Calculated properties

Q: What does GLLB-SC give for SnH₃Br [No. 36]?
A: The hole conductivity effective mass (directional harmonic mean) is 1.529 m_0.

Task: estimate the LAK result for Al4ZrTi2O12 [R-3] (remark: doubtful).
Answer: hole conductivity effective mass (directional harmonic mean) 1.713 m_0

Q: What does MS-B86bl give for CB₄Cl₆O [No. 160] (pressurized to 0.5 GPa) (remark: doubtful)?
A: The hole conductivity effective mass (directional harmonic mean) is 7.449 m_0.

Q: What does PBEsol+D3 give for C₈H₆N₂O₂Se₄ [No. 2] (pressurized to 1.5 GPa)?
A: The hole conductivity effective mass (directional harmonic mean) is 0.297 m_0.

Q: What does WC give for TiCdTl₂S₄ [No. 121]?
A: The hole conductivity effective mass (directional harmonic mean) is 0.755 m_0.

Q: What does DFT-PBEsol give for In₂CaTe₄ [No. 97]?
A: The hole conductivity effective mass (directional harmonic mean) is 0.233 m_0.

Q: What does DFT-PBEsol give for AlRb₃F₆ [No. 139] (constrained to the Cs₃AlF₆ lattice) (remark: doubtful)?
A: The hole conductivity effective mass (directional harmonic mean) is 7.056 m_0.

Q: What does DFT-r2SCAN give for Ba2SiSSe3 [P21/m] (remark: doubtful)?
A: The hole conductivity effective mass (directional harmonic mean) is 0.546 m_0.

Task: estimate the DFT-PBEsol result for ZrPb₂O₆ [No. 164] (remark: doubtful: the gap is so narrow that the bands may be inverted).
Answer: hole conductivity effective mass (directional harmonic mean) 2.056 m_0

Q: What does DFT-HSE06 give for AlCdLiTe₃ [No. 8] (remark: doubtful)?
A: The hole conductivity effective mass (directional harmonic mean) is 0.433 m_0.

Task: estimate the GLLB-SC result for N2O [Pnma] (+3.38% shear strain between [001] and [100]) (remark: doubtful).
Answer: hole conductivity effective mass (directional harmonic mean) 4.725 m_0

Task: estimate the rev-vdW-DF2 result for AlGaS3 [R3m].
Answer: hole conductivity effective mass (directional harmonic mean) 0.499 m_0

Task: estimate the TASK result for C₁₂H₁₂S₄ [No. 14].
Answer: hole conductivity effective mass (directional harmonic mean) 0.925 m_0

Task: estimate the r2SCAN+D3(BJ) result for C6Cl4S4 [P21/c] (+1.2% uniaxial strain along [001]).
Answer: hole conductivity effective mass (directional harmonic mean) 2.865 m_0, strain energy -0.045 meV atom⁻¹ and tension-positive uniaxial stress 0.016 GPa

Q: What does WC give for Ag2BiGaSe4 [P-1] (P-1 order)?
A: The hole conductivity effective mass (directional harmonic mean) is 0.629 m_0.

Q: What does DFT-PBEsol give for TiHf₃O₈ [No. 166] (pressurized to 12 GPa)?
A: The hole conductivity effective mass (directional harmonic mean) is 0.731 m_0.

Q: What does DFT-PBEsol give for CdMoSr₂O₆ [No. 225] (remark: doubtful)?
A: The hole conductivity effective mass (directional harmonic mean) is 0.619 m_0.

Task: estimate the DFT-r2SCAN result for PbGe₄O₉ [No. 5] (+3.6% strain applied along the [100] axis) (remark: doubtful).
Answer: hole conductivity effective mass (directional harmonic mean) 2.817 m_0

Q: What does r2SCAN+D3(BJ) give for C₈H₇ClO₂Ru [No. 2] (pressurized to 4 GPa) (remark: doubtful)?
A: The hole conductivity effective mass (directional harmonic mean) is 3.240 m_0.

Q: What does DFT-r2SCAN give for Al₃InBP₅ [No. 8]?
A: The hole conductivity effective mass (directional harmonic mean) is 0.340 m_0.

Task: estimate the DFT-r2SCAN result for YTaO4 [P-4m2] (remark: doubtful).
Answer: hole conductivity effective mass (directional harmonic mean) 1.381 m_0

Task: estimate the DFT-PBEsol result for NaBrF₂ [No. 166] (pressurized to 15 GPa) (remark: doubtful).
Answer: hole conductivity effective mass (directional harmonic mean) 0.753 m_0

Q: What does DFT (LDA) give for β-Li₃N [No. 194] (shear strain of +3% between the [11-20] and [1-100] directions)?
A: The hole conductivity effective mass (directional harmonic mean) is 1.119 m_0, the strain energy is 1.082 meV atom⁻¹ and the shear stress τ is 1.396 GPa.

Q: What does rVV10 give for C₂N₂S [No. 64] (constrained to the C₂N₂Se lattice)?
A: The hole conductivity effective mass (directional harmonic mean) is 2.145 m_0.

Task: estimate the DFT-r2SCAN result for cubic CaSiO3 perovskite [Pm-3m].
Answer: hole conductivity effective mass (directional harmonic mean) 0.884 m_0

Q: What does r2SCAN+D3(BJ) give for CaMgTi4O10 [Amm2] (-0.5% uniaxial strain along [001])?
A: The hole conductivity effective mass (directional harmonic mean) is 2.467 m_0, the strain energy is 0.112 meV atom⁻¹ and the tension-positive uniaxial stress is -0.529 GPa.

Task: estimate the r2SCAN+D3(BJ) result for C₅H₁₃Cl₃N₂Zn [No. 4] (pressurized to 8 GPa).
Answer: hole conductivity effective mass (directional harmonic mean) 2.026 m_0

Task: estimate the WC result for GaBiAg₂S₄ [No. 121].
Answer: hole conductivity effective mass (directional harmonic mean) 0.618 m_0

Q: What does r2SCAN+D3(BJ) give for WSI4 [P-1]?
A: The hole conductivity effective mass (directional harmonic mean) is 1.055 m_0 and the median photon energy of the optical transitions is 2.261 eV.

Q: What does rev-vdW-DF2 give for LiSbO₂ [No. 129]?
A: The hole conductivity effective mass (directional harmonic mean) is 0.445 m_0 and the median photon energy of the optical transitions is 3.451 eV.

Task: estimate the DFT-PBEsol result for Rb4RuO4 [C2/m] (remark: doubtful: the gap is so narrow that the bands may be inverted).
Answer: hole conductivity effective mass (directional harmonic mean) 4.967 m_0

Task: estimate the TASK result for CaBa₃S₄ [No. 123] (remark: doubtful).
Answer: hole conductivity effective mass (directional harmonic mean) 0.685 m_0